Computed values

At the rev-vdW-DF2 level, Se-substitutional N in freestanding ML 2H-MoSe₂ (remark: a lower bound, as the guest's own compounds aren't counted; not checked against measurements) shows a neutral dopant formation energy in Mo-rich conditions with N₂(g) as the N reference of 0.40 eV and a neutral dopant formation energy in Se-rich conditions with N₂(g) as the N reference of 1.33 eV.
According to r2SCAN+rVV10, Ge on Te's site in free-standing monolayer 2H-MoTe2 (remark: a lower bound, as the guest's own compounds aren't counted; not checked against measurements) has an E^f(q = 0) at the Mo-rich limit, Ge chemical potential set by bulk Ge in the diamond structure of 1.30 eV and an E^f(q = 0) at the Te-rich limit, Ge chemical potential set by bulk Ge in the diamond structure of 1.64 eV.
According to HSE06, S vacancy filled by N₂ in a freestanding 2H-MoS₂ monolayer (remark: the same atoms are lower as another defect; not checked against measurements) has a formation energy for q = 0, chemical potentials from N₂ gas and α-S of 3.70 eV.
According to rev-vdW-DF2, S-substitutional N in freestanding ML 2H-WS₂ (remark: a lower bound, as the guest's own compounds aren't counted; not checked against measurements) has a neutral dopant formation energy in W-rich conditions with N₂(g) as the N reference of 0.38 eV and a neutral dopant formation energy in S-rich conditions with N₂(g) as the N reference of 1.62 eV.
According to HSE06, Cr_B defect in a freestanding h-BN monolayer (remark: depends on the cell's size; a hybrid suits the metal reservoir poorly; not checked against measurements) has a neutral formation energy E_form (μ_Cr from bcc Cr, μ_B from α-B) of 4.58 eV.
At the r2SCAN+rVV10 level, W-substitutional Al in freestanding ML 2H-WSe₂ (remark: not checked against measurements) shows an E_f (q = 0, fcc Al and bcc W references) of 2.35 eV.
At the HSE06 level, Cd_In point defect in suspended monolayer InSe (remark: a lower bound, as the guest's own compounds aren't counted; not checked against measurements) shows an uncharged-defect formation energy (In-rich, μ_Cd from bulk hcp Cd) of 1.01 eV and an uncharged-defect formation energy (Se-rich, μ_Cd from bulk hcp Cd) of -0.28 eV.
At the rev-vdW-DF2 level, substitutional defect F_S in an unsupported 1T-SnS₂ sheet one monolayer thick (remark: depends on the cell's size; a carrier spreads over the cell; a lower bound, as the guest's own compounds aren't counted; not checked against measurements) shows a neutral dopant formation energy in Sn-rich conditions with F₂(g) as the F reference of -2.76 eV and a neutral dopant formation energy in S-rich conditions with F₂(g) as the F reference of -2.20 eV.
At the HSE06 level, an adatom of W on free-standing monolayer 2H-WTe2 (remark: the same atoms are lower as another defect; not checked against measurements) shows a neutral defect formation energy referenced to bcc W of 6.82 eV, an E^f(q = 0) at the W-rich limit of 6.82 eV and an E^f(q = 0) at the Te-rich limit of 7.21 eV.
At the r2SCAN+rVV10 level, an adatom of H on the Se face on free-standing monolayer MoSSe (Janus 2H) (remark: the same atoms are lower as another defect; not checked against measurements) shows an E_form (neutral, from H₂ gas) of 1.77 eV.
According to HSE06, substitutional defect Sb_S in an unsupported 1T-HfS₂ sheet one monolayer thick (remark: not checked against measurements) has a neutral formation energy referenced to solid Sb and α-S of 3.56 eV.
According to r2SCAN+rVV10, monolayer puckered GeS (free-standing) containing Sb_Ge (remark: a lower bound, as the guest's own compounds aren't counted; not checked against measurements) has a Ge-rich formation energy for charge state q = 0, with antimony supplied from solid Sb of 1.10 eV and a S-rich formation energy for charge state q = 0, with antimony supplied from solid Sb of 0.78 eV.
According to rev-vdW-DF2, substitutional defect Nb_Zr in an unsupported 1T-ZrSe₂ sheet one monolayer thick (remark: not checked against measurements) has a formation energy when neutral (from bcc Nb and hcp Zr) of 2.10 eV.